With r2SCAN+U+rVV10, we obtain for nickel tetrafluoride (NiF₄) [C2/m, #12] a VBM offset between the two spin channels of 0.00 eV and a conduction band edge splitting ΔE_c between spin channels of 0.03 eV. With DFT-r2SCAN, we obtain for Tb₃CrSe₆ [Pnnm, #58] a VBM offset between the two spin channels of 0.04 eV and a conduction band edge splitting ΔE_c between spin channels of 0.25 eV. With r2SCAN+U, we obtain for VSi₂O₆ [C2/c, #15] a VBM offset between the two spin channels of 1.57 eV and a conduction band edge splitting ΔE_c between spin channels of 0.82 eV. Calculations on Cs₃Ag₂PuCl₈ [C2/m, #12] with r2SCAN+U yield a VBM offset between the two spin channels of 0.53 eV and a conduction band edge splitting ΔE_c between spin channels of 1.57 eV.